Calculated properties

interstitial H in amorphous In-Ga-Zn oxide (In:Ga:Zn = 1:2:1) (charge +1, as a hydroxyl whose O is bonded to Ga at 2.03 Å, Ga at 2.05 Å, Zn at 2.22 Å, with the next O 1.98 Å from H) was studied in DFT (r2SCAN) (remark: a learned potential made the glass; this method's wavenumbers just missed their lab check), where its harmonic O-H stretch wavenumber equals 3434 cm-1, its O-H bond length equals 0.981 Å and its Bader charge of H equals 0.60 e.